Calculated properties

1. amorphous In-Ga-Zn-O (In:Ga:Zn = 2:1:1), O atom (neighbours Ga at 1.88 Å (which has 3 O), Ga at 2.03 Å (5 O), Zn at 2.18 Å (3 O), In at 2.23 Å (5 O); 2.46 Å from the defect) at an O vacancy holding one H (charge -1; as H on metal; the missing O was bonded to 2 Ga and 1 Zn; nearest metals Ga at 1.7 Å, Ga at 1.9 Å, Zn at 2.4 Å, Ga at 2.6 Å and Ga at 3.7 Å): LAK ΔSCF on r2SCAN geometries (remark: not checked against measurements; a learned potential made the glass; the structure isn't a minimum in HSE06; metals trap two of the electrons, and in HSE06 such forms are almost never as stable as charge +1; without the cell's charged background, about 0.2 eV higher per unit of positive charge) O 1s core-level binding energy shift relative to the O average in the defect-free film 0.58 eV